Computed values

A Ga atom (neighbours O at 1.95, 1.99 and 2.02 Å; H at 1.56 and 1.85 Å; nearest metal Ga at 2.94 Å; 1.56 Å from the defect) at an O vacancy holding two H (charge 0; as two H on metals; the missing O was bonded to 1 Ga and 2 Zn; nearest metals Ga at 1.8 Å, Zn at 2.0 Å, Zn at 2.8 Å, In at 2.9 Å and Ga at 3.7 Å) in low-density amorphous structure of InGaZnO4 at 4.75 grams per cubic centimetre was studied in LAK on r²SCAN geometries (remark: such values missed their lab check; a learned potential made the glass), where its nuclear quadrupole coupling constant C_Q of ⁷¹Ga equals -37.5 MHz and its EFG tensor asymmetry equals 0.85.
Within r²SCAN+rVV10, the reaction Si2H6(g) → Si2H5* + H* (dissociative adsorption) at neighbouring atoms of two dimers in one row (bare Si and bare Si) on clean Si(001)-2×1 (2.36 nm² cell) is found to have a zero-point vibrational energy (ZPVE) correction to the barrier height, measured from the adsorbed state of -0.04 eV, a difference in zero-point energy between the transition state and the separated reactants of -0.01 eV, a change in zero-point energy on adsorption, before reaction of 0.02 eV and a zero-point vibrational energy (ZPVE) correction to the reaction energy of the product relative to the separated reactants of 0.03 eV.
CH2OH(a) → CH2(a) + OH(a) on the platinum (111) surface was studied in optB88-vdW//rev-vdW-DF2 (remark: not checked against measurements), where its energy of reaction with all species adsorbed separately equals 0.64 eV.
Within HSE06, the Y–vacancy complex (Y_Al–V_Al) in Al1 N1 (net magnetization 1 μB (q = -2), 0 μB (q = -3), metastable geometry for q = -3) (remark: such values missed their lab check) is found to have a Franck–Condon shift d_FC in charge state -2, from the geometry of charge state -3 of 1.08 eV, a mean number of phonons emitted (Huang–Rhys factor) on relaxing in charge state -2 from the charge -3 geometry of 20, an effective vibrational energy ħΩ of the charge -2 state along the -2/-3 configuration coordinate of 48 meV, a Franck–Condon shift d_FC in charge state -3, from the geometry of charge state -2 of 0.93 eV, a mean number of phonons emitted (Huang–Rhys factor) on relaxing in charge state -3 from the charge -2 geometry of 20 and an effective vibrational energy ħΩ of the charge -3 state along the -2/-3 configuration coordinate of 41 meV.
A surface Mg atom (bonded to 5 O, and to N of the adsorbate; 0.1 Å above the adsorbate-free surface's top heavy atom) beside intact adsorbed HNMe2 on MgO(100) (clean surface) (0.71 nm⁻² coverage) was studied in r²SCAN on r²SCAN+rVV10 geometries, where its Bader effective charge of magnesium in the ground state equals 1.68 e and its Bader charge on core-ionised Mg, counting the hole's positive charge equals 2.27 e.
An O atom (bonded to 3 In and 1 Ga at 1.95 to 2.25 Å) in In-Ga-Zn oxide (amorphous, 3:1:1 metal atomic ratio) (defect-free, melt-quenched sample 4) was studied in r²SCAN with semicore states (remark: such values missed their lab check; a learned potential made the glass), where its nuclear quadrupole coupling constant C_Q of ¹⁷O equals 2.52 MHz.
Within r2SCAN, the C–Si complex (C_O–Si_Ga) in β-Ga2O3 [C2/m, monoclinic] (lowest-energy configuration for each charge state) (remark: the pair may not be bound; not checked against measurements) is found to have a minimum eigenvalue of the elastic dipole tensor P(q = +1), electron chemical potential at the VBM (positive for a defect that expands the host) of -12.4 eV, a P_2 (principal elastic dipole components ordered P_1 ≤ P_2 ≤ P_3, positive = expansive), q = +1, E_F = E_VBM of 4.3 eV and a largest elastic dipole eigenvalue at charge +1, Fermi energy at the valence-band maximum (positive if the lattice expands) of 5.3 eV.
A vacancy of Ga in zinc-blende GaAs [F-43m] (charge 0, spin 3/2, about C3v symmetry, nucleus: As with 4 Ga at 2.45 to 2.47 Å, 6.9 Å from the atom with the most spin, mean of 6 alike) was studied in PBEsol on HSE06 geometries (remark: not a gapped ground state in this method; the isotropic part lacks core polarization; in a test radical the isotropic part was over 25% off the all-electron value), where its isotropic hyperfine coupling to arsenic-75 equals 4.54 MHz and its ⁷⁵As dipolar hyperfine coupling A_dip (A∥ = A_iso + 2A_dip) equals 5.39 MHz.
Within PBEsol ΔSCF on r²SCAN+rVV10 geometries, a C atom (bonded to H, N and 2 C; one of 2 alike) of intact adsorbed SiH3(NiPr2) on RuAl(110) (clean surface) (1.00 nm⁻² coverage) (remark: not checked against measurements; at best metastable, as a reacted form is lower) is found to have a core-level C 1s binding-energy shift (relative to C bonded to H, N and 2 C in gaseous SiH3(NiPr2), after adding the adsorbate-free surface's work function) of -0.78 eV.
Within optB88-vdW//rev-vdW-DF2, CHCHCHCCCO(a) → CHCHCHCC(a) + CO(a) on the ruthenium (10-11) surface (remark: the same calculation in rev-vdW-DF2 missed its lab check) is found to have a reaction barrier measured from the adsorbed reactant of 0.24 eV.
Within RPBE//r²SCAN+rVV10, the reaction HCl(g) → HCl(surface, split or whole) on otherwise clean, siloxane-terminated (0001) surface of α-quartz SiO2 at an adsorbed HCl coverage of 0.7 nm⁻² (cell area 1.44 nm²) (remark: not checked against measurements; a rebuilt layer, which a real surface needn't reach) is found to have a ΔE_r averaged over coverage from 0 to this value of -0.68 eV.
Within BEEF-vdW on rev-vdW-DF2 geometries, an ordered monolayer of the sulfonic acid C4H10O3S (R-SO3H → RSO3* + H*, R = butyl, H* on a surface anion) on clean monoclinic HfO2(001) (remark: not checked against measurements; a small difference, which magnifies errors; at one density or more, includes a rearrangement of the surface) is found to have a differential reaction energy per molecule from 2.53 to 3.79 molecules/nm² (negative = favorable) of -1.8 eV.